Calculated properties

Mg3F2Br4 in I4/mmm, (100) surface, 15.4 Å film / WC (remark: doubtful: it includes the strain energy of another functional's geometry) / specific surface energy: 0.15 J/m²
RuNi in R-3m, (10-10) surface, 6.1 Å film / PBEsol (remark: doubtful: it includes the strain energy of another functional's geometry) / specific surface energy: 2.90 J/m²